Computed values

At the r2SCAN+U level, Sr2NiPdO5 (Cmc21) shows a mean-field ordering temperature of 58 K and a θCW of -63 K.
At the DFT (r2SCAN) level, Sr5Ca3Mn7TiO24 (Cm) shows a mean-field ordering temperature of 177 K and a θCW of -280 K.
According to DFT (r2SCAN), Fe2GeO5 (Cmcm) has a mean-field ordering temperature of 565 K, a θCW of -641 K, a width of the magnon spectrum of 63 meV, a maximum magnon propagation speed of 30 km/s and a velocity of the slowest spin waves of 4.2 km/s.
At the DFT (r2SCAN) level, Sr3Mn2N4 (Pnna) shows a mean-field ordering temperature of 756 K, a θCW of -783 K and a width of the magnon spectrum of 154 meV.
At the DFT (r2SCAN) level, CaW2O6 (C2/m) shows a mean-field ordering temperature of 196 K and a θCW of 195 K.
According to r2SCAN+U, Sr3EuZr4O12 (Pm) has a mean-field ordering temperature of 1.7 K and a θCW of 1.7 K.
According to DFT (r2SCAN), Sr4Fe3O10 (I4/mmm) has a mean-field ordering temperature of 797 K, a θCW of 783 K and a width of the magnon spectrum of 246 meV.
According to DFT (r2SCAN), FeTi4S8 (C2/m) has a mean-field ordering temperature of 178 K and a θCW of 178 K.
According to DFT (r2SCAN), SrAg2CrF8 (P2/m) has a mean-field ordering temperature of 107 K, a θCW of 107 K, a width of the magnon spectrum of 40 meV, a magnon stiffness of 165 meV Å² and a magnetic exchange stiffness (Aex) of 0.78 pJ/m.